Computed values

crystal & space group & functional & bulk modulus B$_{0}$ [GPa] \\
\hline
Ca$_{2}$Ga$_{3}$ & #43 & DFT-r2SCAN & 50 \\
SrRh$_{3}$P$_{2}$ & #12 & DFT-r2SCAN & 154 \\
CaPd$_{2}$As & #62 & DFT-PBEsol & 107 \\
LuMoO4 & P2/c & r2SCAN+rVV10 & 185 \\
MgCd$_{4}$Te$_{5}$ & #82 & DFT-r2SCAN & 40 \\
Cu$_{2}$CoSiO$_{5}$ & #12 & r2SCAN+U & 126 \\
Cu$_{16}$In$_{7}$SbO$_{32}$ & #5 & r2SCAN+U & 161 \\
fergusonite terbium tantalate & - & DFT-r2SCAN & 166 \\
TaBe$_{3}$ & #166 & DFT-r2SCAN & 170 \\
Cr$_{2}$NbO$_{6}$ & #136 & r2SCAN+U & 232 \\
Ti$_{7}$Ta$_{8}$RuC$_{16}$ & #2 & DFT-r2SCAN & 299 \\
CdIn$_{2}$SiAs$_{4}$ & #82 & r2SCAN+rVV10 & 65 \\